Calculated properties

## Al2 B3 Sb5 (R3m)
LAK results
remark: doubtful: it includes the strain energy of another functional's geometry
energy of formation: 0.29 eV per atom

## ordered Mg$_{0.5}$Cd$_{1.5}$CuO$_{3}$ (P3m1)
DFT-PBEsol results
energy of formation: -1.10 eV per atom

## Hg1 Pb1 S1 Te1 (P3m1)
PBE+D3(BJ) results
remark: doubtful: it includes the strain energy of another functional's geometry
energy of formation: -0.24 eV per atom

## AlBP2 (P-4m2)
r²SCAN+rVV10 results
energy of formation: -0.34 eV per atom

## Re1 S4 W1 (P$\bar{6}$m2)
PBE+D3(BJ) results
energy of formation: -0.65 eV per atom

## Nb1 O6 Pb2 Sc1 (P4/mmm)
LAK results
remark: doubtful: it includes the strain energy of another functional's geometry
energy of formation: -2.54 eV per atom

## Ag3 Au3 In2 Sn1 (P3m1)
r²SCAN+rVV10 results
remark: doubtful: it includes the strain energy of another functional's geometry
energy of formation: -0.02 eV per atom

## Al1 As4 Sb3 (Pmm2)
DFT-PBE results
energy of formation: -0.01 eV per atom

## In3 Sn2 (Fmmm)
PBE+D3(BJ) results
remark: doubtful: it includes the strain energy of another functional's geometry
energy of formation: -0.02 eV per atom

## Co1 Ni2 Ru1 Si8 (Cm)
SevenNet-0 (machine-learned potential) results
energy of formation: -0.42 eV per atom

## Co1 Si2 V1 (P4/mmm)
DFT-PBE results
energy of formation: -0.33 eV per atom

## Ga2TeSe (R3m)
RPBE+D3 results
energy of formation: -0.48 eV per atom

## ZrMo2O8, sheet
DFT-r2SCAN results
remark: doubtful: it includes the strain energy of another functional's geometry
energy of formation: -2.52 eV per atom

## Bi1 Fe1 O3 (R3c), ferromagnetic
DFT-r2SCAN results
remark: doubtful: it includes the strain energy of another functional's geometry
energy of formation: -1.35 eV per atom

## Hf1 Mo5 N6 (P$\bar{6}$m2)
DFT-PBE results
energy of formation: -0.57 eV per atom

## La2 O6 Ti1 V1 (Fm$\bar{3}$m)
MS2 results
remark: doubtful: it includes the strain energy of another functional's geometry
energy of formation: -3.27 eV per atom